First-principles data

Compound & Space group & System & Theory & Surface energy [J/m^2] \\
\hline
KAuTe & P63/mmc & (11-22) surface & r2SCAN & 0.28 \\